Computed values

formula & space group & method & shear elastic modulus [GPa] & Young's modulus (Y) [GPa] & Poisson's ratio & density ρ [g cm⁻³] & bulk modulus under hydrostatic loading [GPa] & universal elastic anisotropy index & lab value \\
\hline
Ru$_2$Sc$_3$Zn & P$\bar{3}$m1 & r2SCAN & 51.1 & 135 & 0.32 & 6.61 & 127 & 0.11 & - \\
NiO$_7$P$_2$ & P$\bar{1}$ & r2SCAN+U & 25.0 & 63.8 & 0.27 & 3.00 & 43.1 & 2.8 & - \\
BaSrCu2P2 & P-3m1 & r2SCAN & 45.3 & 111 & 0.23 & 5.21 & 67.5 & 0.18 & - \\
Ag$_2$BaF$_6$Pd & C2/m & r2SCAN & 16.1 & 44.4 & 0.38 & 5.91 & 53.6 & 1.3 & - \\
BaO$_8$SnV$_2$ & P$\bar{3}$ & r2SCAN & 28.9 & 65.3 & 0.13 & 4.33 & 25.2 & 1.3 & - \\
IrOTi$_3$ & Cmcm & r2SCAN & 95.3 & 248 & 0.30 & 8.71 & 207 & 0.32 & - \\
C$_4$H$_{13}$N$_3$NiO$_6$V$_2$ & P$\bar{1}$ & r2SCAN+rVV10 & 10.2 & 25.9 & 0.27 & 2.20 & 17.8 & 1.6 & - \\
BaInPtSn$_2$ & Imm2 & r2SCAN & 26.1 & 69.0 & 0.32 & 8.39 & 64.6 & 0.06 & - \\
CaF$_6$Ge & R$\bar{3}$ & r2SCAN & 18.0 & 36.1 & 0.00 & 3.28 & 8.5 & 7.9 & - \\
BaAu3Ga4 & P4/mmm & r2SCAN & 22.9 & 62.1 & 0.36 & 9.70 & 72.7 & 0.84 & - \\
FeNi4Zn3 & P4/mmm & r2SCAN & 61.1 & 163 & 0.34 & 8.75 & 163 & 3.8 & - \\
Ag$_7$Al$_3$La$_2$ & P2/m & r2SCAN & 38.5 & 101 & 0.31 & 7.55 & 88.2 & 0.06 & - \\
CrF$_6$Ti & P$\bar{1}$ & r2SCAN+U & 36.4 & 79.1 & 0.09 & 3.55 & 26.0 & 4.0 & - \\
InSc$_2$Zn & P4/mmm & r2SCAN & 44.3 & 112 & 0.26 & 5.52 & 77.8 & 2.3 & - \\
CuS$_8$Sc$_4$Y & R3m & r2SCAN & 27.6 & 73.8 & 0.34 & 3.20 & 74.9 & 0.31 & - \\
Sr2ScSbO6 & P21/c & r2SCAN & 88.5 & 224 & 0.27 & 5.58 & 159 & 0.04 & Sr2ScSbO6 (tetragonal): density = 5.49 g/cm³ \\
U4PdGa12 & Im-3m & r2SCAN & 68.8 & 167 & 0.21 & 9.84 & 95.8 & 0.06 & - \\
argentic fluoride & Cmce & r2SCAN & 20.1 & 53.6 & 0.33 & 5.79 & 49.6 & 4.3 & AgF2 (orthorhombic, Pbca): density = 5.942 g/cm³ \\
Fe$_2$NiPt$_6$ & Fmmm & r2SCAN & 91.0 & 242 & 0.33 & 17.4 & 240 & 0.48 & - \\
Au$_2$PdY & Pmmn & r2SCAN & 41.0 & 111 & 0.35 & 13 & 126 & 0.46 & - \\
TiCu8 & I4/mmm & r2SCAN & 46.9 & 128 & 0.36 & 8.52 & 156 & 2.8 & - \\
AlIn$_2$Mg$_9$ & P4/mmm & r2SCAN & 24.3 & 61.9 & 0.28 & 3.03 & 45.9 & 0.09 & - \\
AlYZn$_{11}$ & C2/m & r2SCAN & 63.0 & 154 & 0.23 & 6.98 & 93.1 & 0.22 & - \\
C$_4$H$_{20}$Cl$_4$CoN$_2$O$_4$ & P$\bar{1}$ & r2SCAN+U+rVV10 & 9.3 & 24.0 & 0.29 & 1.78 & 18.0 & 1.6 & - \\
Si$_2$Zr$_3$ & P4/mbm & r2SCAN & 94.7 & 231 & 0.22 & 5.85 & 137 & 0.26 & density = 5.9 g/cm³ (tetragonal, theoretical density) \\
Mg$_2$P$_2$Se$_6$ & R$\bar{3}$ & r2SCAN+rVV10 & 18.4 & 45.2 & 0.23 & 4.06 & 22.7 & 3.6 & - \\
Mn$_6$Sn$_6$Zr & P6/mmm & r2SCAN & 53.7 & 128 & 0.19 & 7.69 & 69.6 & 0.05 & - \\
C$_{11}$H$_{12}$Cl$_2$ & P$\bar{1}$ & r2SCAN+rVV10 & 6.0 & 14.8 & 0.24 & 1.41 & 9.1 & 1.3 & - \\
Fe$_5$Mo & F$\bar{4}$3m & r2SCAN & 87.9 & 221 & 0.26 & 8.31 & 153 & 0.43 & - \\
IrLa$_4$RhSe$_2$ & P2/m & r2SCAN+rVV10 & 32.1 & 84.1 & 0.31 & 7.64 & 74.7 & 0.54 & - \\
RhScY & P$\bar{6}$2m & r2SCAN & 14.3 & 40.7 & 0.42 & 5.97 & 86.3 & 0.44 & - \\
K$_4$MnMo$_4$O$_{15}$ & P$\bar{3}$ & r2SCAN+U & 18.8 & 49.0 & 0.30 & 3.64 & 39.8 & 0.32 & - \\